Simulation summary

mTASK gives In2 N1 (P6_3mc) a density of electronic states g(E) within roughly 0.4 eV on either side of the Fermi level of 0.200 states/eV per atom.
r2SCAN-L gives Fe2 Ga1 Ti1 (P4/mmm) a density of electronic states g(E) within roughly 0.4 eV on either side of the Fermi level of 1.002 states/eV per atom and a largest single-site spin moment (m_max) of 0.329 μ_B.
WC predicts that Sb2 Tl1 (P6/mmm) has a density of electronic states g(E) within roughly 0.4 eV on either side of the Fermi level of 0.511 states/eV per atom.
HSE predicts that Hf2 Ir1 Pd1 Si2 (Pmc2_1) (1/1 superlattice) has a density of electronic states g(E) within roughly 0.4 eV on either side of the Fermi level of 0.383 states/eV per atom.
MN15-L predicts that Ba1 Bi1 N3 (Pm-3m) has a density of electronic states g(E) within roughly 0.4 eV on either side of the Fermi level of 0.978 states/eV per atom.
HSE predicts that Hf3Zr3Pt4Ni2 (Pm) (1 + 1 superlattice) has a density of electronic states g(E) within roughly 0.4 eV on either side of the Fermi level of 0.519 states/eV per atom.
r²SCAN gives ordered Al0.5Ga0.5 (C2/m) (4/4 superlattice) a density of electronic states g(E) within roughly 0.4 eV on either side of the Fermi level of 0.339 states/eV per atom.
GGA-PBEsol predicts that ordered Ti3Sn0.5Ge0.5N (C2/m) (2/2 superlattice) has a density of electronic states g(E) within roughly 0.4 eV on either side of the Fermi level of 0.605 states/eV per atom, an arithmetic mean of the Voigt and Reuss shear moduli of 83.67 GPa, a polycrystalline Young's modulus (Hill) of 214.4 GPa, a Poisson's ratio (Voigt–Reuss–Hill average) of 0.281, a longitudinal wave speed c_L in a polycrystal of 6.728 km s⁻¹ and a speed of sound (shear waves, polycrystal) of 3.711 km s⁻¹.
GGA-PBEsol gives L11 PtAg (R-3m) a density of electronic states g(E) within roughly 0.4 eV on either side of the Fermi level of 0.443 states/eV per atom.
r2SCAN-L predicts that ZrNi2SiGe (P4/mmm) (2 + 2 superlattice) has a density of electronic states g(E) within roughly 0.4 eV on either side of the Fermi level of 0.630 states/eV per atom.
OFR2 gives V1 W3 (Immm) a density of electronic states g(E) within roughly 0.4 eV on either side of the Fermi level of 0.463 states/eV per atom.
r²SCAN predicts that Fe2 Mn1 Pt1 (P-6m2) has a density of electronic states g(E) within roughly 0.4 eV on either side of the Fermi level of 0.710 states/eV per atom, a spin polarisation of the electronic states near the Fermi level of -54.44 % and a largest single-site spin moment (m_max) of 3.612 μ_B.
AM05 gives ordered Zr0.5Ti0.5MoMgC (P3m1) (1/1 superlattice) a density of electronic states g(E) within roughly 0.4 eV on either side of the Fermi level of 0.696 states/eV per atom.
r2SCAN+SOC gives CoRuNiAl (P4/nmm) (1 + 1 superlattice) a density of electronic states g(E) within roughly 0.4 eV on either side of the Fermi level of 0.853 states/eV per atom, a largest single-site spin moment (m_max) of 1.396 μ_B and a largest orbital moment magnitude on any atom of 0.057 μ_B.
WC predicts that HfZrCS (P-6m2) has a density of electronic states g(E) within roughly 0.4 eV on either side of the Fermi level of 0.225 states/eV per atom.
r²SCAN predicts that ordered TaAs0.5P0.5 (Imm2) (3/3 superlattice) has a density of electronic states g(E) within roughly 0.4 eV on either side of the Fermi level of 0.179 states/eV per atom.